formula  space group  case  theory  result
Co2GeSi  P21/m  on the lattice of Pd2GeSi  DFT (LDA)  density of states within about 0.2 eV of the Fermi energy 0.870 states/eV per atom
TbNi₃Al₉  R32  -  DFT-PBE  unit cell dimension a 7.288 Å; c 27.45 Å